Simulation summary

HSE06 + one-dimensional multiphonon theory gives a substitutional Pd impurity at the Ga site in gallium mononitride (spin magnetic moments of 3 and 2 μB in charge states 0 and -1, respectively) (remark: from an extrapolated curve; depends on where the coupling is taken; such values missed their lab check badly, and real capture can be far faster) an electron capture cross-section σ$_n$ at 300 K via direct multiphonon emission, defect charge q = 0 before capture of 3.8e-20 cm², an electron capture cross-section σ$_n$ at 150 K via direct multiphonon emission, defect charge q = 0 before capture of 2.7e-20 cm², an electron capture cross-section σ$_n$ at 450 K via direct multiphonon emission, defect charge q = 0 before capture of 6.9e-20 cm², a C$_n$ (300 K, direct multiphonon capture, defect charge q = 0 before capture) of 9.9e-13 cm³/s and a thermal activation energy of σ$_n$ near 300 K, electron capture at q = 0 of 0.03 eV.
DD-r2SCAN + one-dimensional multiphonon theory with HSE06 coupling gives a substitutional Ir impurity at the Al site in α-aluminium oxide (spin magnetic moments of 2 and 1 μB in charge states +2 and +1, respectively) (remark: from an extrapolated curve; such values missed their lab check badly, and real capture can be far faster) a hole capture cross-section σ$_p$ at 300 K via direct multiphonon emission, defect charge q = +1 before capture of 1.3e-20 cm².
DD-r2SCAN + one-dimensional multiphonon theory with HSE06 coupling predicts that an interstitial H atom paired with a Pd substitutional in elemental silicon (spin magnetic moments of 1 and 0 μB in charge states 0 and -1, respectively) (remark: the spin is unsure; one vibration describes it poorly; such values missed their lab check badly, and real capture can be far faster) has an electron capture cross-section σ$_n$ at 300 K via direct multiphonon emission, defect charge q = 0 before capture of 2.1e-17 cm².
DD-r2SCAN + one-dimensional multiphonon theory with HSE06 coupling predicts that a substitutional Cu impurity at the Hf site in monoclinic hafnium dioxide (space group P2$_1$/c) (spin state with total moment 1 μB for defect charge 0 and 2 μB for defect charge -1, metastable form of the defect at charge -1) (remark: the same atoms are lower as another defect; the host also self-traps holes; near or past the s-wave limit, so it only shows fast capture; such values missed their lab check badly, and real capture can be far faster) has a hole capture cross-section σ$_p$ at 300 K via direct multiphonon emission, defect charge q = -1 before capture of 5.4e-15 cm².
HISS + one-dimensional multiphonon theory with HSE06 coupling gives a native Si interstitial in zincblende SiGe (ordered compound, not a random alloy, M$_{tot}$(q = +1) = 1 μB, M$_{tot}$(q = 0) = 0 μB) (remark: one charge is never the lowest (negative U); one vibration describes it poorly; such values missed their lab check badly, and real capture can be far faster) a hole capture cross-section σ$_p$ at 300 K via direct multiphonon emission, defect charge q = 0 before capture of 3.4e-14 cm².
r2SCAN + one-dimensional multiphonon theory with HSE06 coupling predicts that a vacancy on the N sublattice in beta-trisilicon tetranitride (3-coordinate N site, mean N–Si bond length 1.73 Å, spin-only moments 0 μB (charge +1) and 1 μB (charge 0)) (remark: the carrier changes its orbital on the way; depends on where the coupling is taken; such values missed their lab check badly, and real capture can be far faster) has a hole capture cross-section σ$_p$ at 300 K via direct multiphonon emission, defect charge q = 0 before capture of 5.3e-21 cm².
r2SCAN + one-dimensional multiphonon theory with HSE06 coupling predicts that a native O interstitial paired with an interstitial H atom in α-quartz silicon(IV) oxide (space group P3$_2$21) (spin state with total moment 0 μB for defect charge +1 and 1 μB for defect charge 0, metastable form of the defect at charge 0) (remark: a lower electronic state was found; the carrier changes its orbital on the way; one vibration describes it poorly; such values missed their lab check badly, and real capture can be far faster) has a hole capture cross-section σ$_p$ at 300 K via direct multiphonon emission, defect charge q = 0 before capture of 4.7e-20 cm².
r2SCAN + one-dimensional multiphonon theory with HSE06 coupling gives a substitutional W impurity at the Ga site in indium gallium zinc oxide (space group P2/m) (ordered cation arrangement, net magnetization 0 μB (q = +3), 1 μB (q = +2)) (remark: the repulsion is overstated; such values missed their lab check badly, and real capture can be far faster) a hole capture cross-section σ$_p$ at 300 K via direct multiphonon emission, defect charge q = +2 before capture of 4.5e-24 cm².
HSE06 + one-dimensional multiphonon theory predicts that an interstitial N atom in β-gallia (spin state with total moment 0 μB for defect charge +3 and 1 μB for defect charge +2, metastable form of the defect at charge +3) (remark: the same atoms are lower as another defect; from an extrapolated curve; other routes probably dominate; depends on where the coupling is taken; such values missed their lab check badly, and real capture can be far faster) has an electron capture cross-section σ$_n$ at 300 K via direct multiphonon emission, defect charge q = +3 before capture of 5.4e-17 cm², an electron capture cross-section σ$_n$ at 150 K via direct multiphonon emission, defect charge q = +3 before capture of 1.7e-17 cm², an electron capture cross-section σ$_n$ at 450 K via direct multiphonon emission, defect charge q = +3 before capture of 1.6e-16 cm², a C$_n$ (300 K, direct multiphonon capture, defect charge q = +3 before capture) of 1.2e-09 cm³/s and a thermal activation energy of σ$_n$ near 300 K, electron capture at q = +3 of 0.07 eV.
HISS + one-dimensional multiphonon theory with HSE06 coupling gives a native C interstitial in 4H-carborundum (spin state with total moment 2 μB for defect charge 0 and 1 μB for defect charge -1, metastable form of the defect at charge -1) (remark: the spin is unsure; such values missed their lab check badly, and real capture can be far faster) an electron capture cross-section σ$_n$ at 300 K via direct multiphonon emission, defect charge q = 0 before capture of 1.8e-15 cm².
r2SCAN + one-dimensional multiphonon theory with HSE06 coupling gives a vacancy on the O sublattice in cubic yttrium(III) oxide (spin magnetic moments of 0 and 1 μB in charge states 0 and -1, respectively) (remark: depends on where the coupling is taken; such values missed their lab check badly, and real capture can be far faster) an electron capture cross-section σ$_n$ at 300 K via direct multiphonon emission, defect charge q = 0 before capture of 2.4e-19 cm².